First-principles data

* Ca$_{3}$Sr$_{4}$, slab cut parallel to the (110) plane, approx. thickness: 10 Å, orientation: {110} (parent cubic basis), substitution: Ba for outermost Ca: BEEF-vdW WF 2.8 eV
* Ga$_{4}$Ni$_{3}$Sr$_{3}$ (11-20) surface [R3m, #160], 10.3 Å slab: hybrid DFT (HSE06) WF 3.0 eV
* RuTi$_{2}$W (110) surface [P4/mmm, #123], 10.9 Å slab: MS0 WF 4.5 eV
* molybdenum(IV) oxide, slab cut parallel to the (110) plane, ~10 Å thick: DFT (r2SCAN) WF 5.4 eV
* Ag$_{3}$Sn$_{4}$ (001) surface [C2/m, #12], 16.6 Å slab: r2SCAN+SOC WF 4.2 eV
* NbV$_{5}$ (10-10) surface [P-3m1, #164], 3.7 Å slab: DFT-PBEsol WF 4.3 eV
* GaRhSr (101) surface [P4/nmm, #129], 7.5 Å slab: MVS WF 3.6 eV
* Ge$_{6}$Ti$_{2}$V (001) surface [C222, #21], 6.7 Å slab: WC WF 4.1 eV
* Rh$_{5}$SiZn$_{4}$ (101) surface [P4/mmm, #123], 5.8 Å slab: DFT (r2SCAN) WF 4.3 eV
* AsHfRh, slab cut parallel to the (10-10) plane, roughly 11 angstroms thick, using the ordered phase's crystallographic axes: rev-vdW-DF2 WF 3.9 eV
* C$_{4}$Nb$_{3}$W (11-20) surface [R-3m, #166], 4.7 Å slab: DFT (r2SCAN) WF 4.2 eV
* Rh$_{5}$Sn (010) surface [C2/m, #12], 5.8 Å slab: DFT-PBEsol WF 5.0 eV
* PdAuBi6 [R-3], (11-20) surface, 3.5 Å film: hybrid DFT (HSE06) WF 4.6 eV
* Al$_{2}$CaPtZn (100) surface [I4mm, #107], 12.4 Å slab: mBEEF WF 4.0 eV
* Li$_{2}$Nb$_{2}$SSe$_{3}$ (11-20) surface [P3m1, #156], 3.4 Å slab: DFT (r2SCAN) (remark: doubtful) WF 4.8 eV
* Cu$_{3}$Pt (0001) surface [P6$_{3}$/mmc, #194], 6.3 Å slab: BLYP (remark: doubtful) WF 4.8 eV
* BaNi2Si [Pmmn], (100) surface, 10.0 Å film: hybrid DFT (HSE06) WF 2.6 eV
* Mg$_{3}$Rh$_{2}$Zn$_{4}$ (001) surface [C2/m, #12], 7.7 Å slab: r2SCAN+SOC WF 3.2 eV
* NbSe$_{4}$Zr [P2/m, #10], free-standing 2D crystal, 1 monolayer: DFT (LDA) (remark: doubtful) WF 5.3 eV
* CHf$_{2}$ (11-20) surface [R-3m, #166], 8.1 Å slab: mBEEF WF 3.3 eV
* HfTi2AlN [Cmcm], (110) surface, 8.9 Å film: hybrid DFT (HSE06) WF 3.5 eV
* SbZr$_{2}$ (100) surface [I4/mmm, #139], 4.1 Å slab: DFT-PBEsol WF 3.7 eV
* Ga$_{2}$PtY$_{2}$ (010) surface [C2/m, #12], 8.5 Å slab: r2SCAN+D3(BJ) (remark: doubtful: the cells may differ in a second way, such as a distortion that only some of them made, so their differences needn't come from the stated change) WF 3.8 eV
* FeGaNbNi (100) surface [I-4m2, #119], 5.8 Å slab: mBEEF WF 4.3 eV